Simulation summary

rock-salt strontium telluride (Fm$\bar{3}$m, cubic), conduction-band electrons by r²SCAN with spin–orbit coupling => Seebeck coefficient at 300 K (doping 1e+18 per cm³) -482 μV/K, Seebeck coefficient at 300 K (doping 1e+19 per cm³) -286 μV/K, Seebeck coefficient at 300 K (doping 1e+20 per cm³) -115 μV/K, Seebeck coefficient at 300 K (doping 1e+21 per cm³) -28 μV/K
CeY4N5 (I4/m) by r2SCAN (remark: without LO-TO splitting) => top optical phonon 453 cm⁻¹